Simulation summary

- Co(Me-amd)2 adsorbed on Al/Co-terminated CoAl(110), Me-amd: N,N'-dimethylacetamidinate: rev-vdW-DF2 closest Co(ads)–Al(surf) contact 2.36 Å, closest N(ads)–Co(surf) contact 2.02 Å, cobalt–nitrogen bond length in the adsorbate 2.02 Å, maximum C-N bond length within the adsorbate 1.48 Å, cobalt–carbon bond length in the adsorbate 1.99 Å, r(C–C) within the adsorbate 1.51 Å